| Crystal | Space group | Theory | Remark | Alloy formation enthalpy from the Cm parent compounds ScInN₂ and ScAlN₂ [meV/atom] |
|---|---|---|---|---|
| Sc3AlIn2N6 | Cm | hybrid DFT (HSE06) | doubtful: it includes the strain energy of another functional's geometry | 39.39 |